formula  symmetry  theory  remark  formation energy from the elements [eV per atom]
InGaF6  R-3  LDA  -  -2.8
GaGeO3  P-31m  PBEsol  -  -1.7
SnPb3Te4  Pm-3m  HSE06  -  -0.4
Zr2TiS5Se  Cm  r²SCAN  doubtful: it includes the strain energy of another functional's geometry  -1.7
In3AlP2As2  C2  SevenNet-0 (machine-learned potential)  -  -0.3
Sc2Co2MnRuGe4  C222  rMS-RPBEl  not the ground state; doubtful: it includes the strain energy of another functional's geometry  -0.5
AgAuSn  I4mm  optB88-vdW  -  0.0
MgZn2Ge3As6  C2  r2SCAN+SOC  doubtful: it includes the strain energy of another functional's geometry  -0.2
Sc3Zn  I4/mmm  OFR2  -  0.0
Si3C  P63mc  r²SCAN  -  0.3
BaMgAg2V2O8  P-3  AM05  doubtful: it includes the strain energy of another functional's geometry  -2.2
CdHg3SeTe3  R3m  MS-B86bl  -  -0.3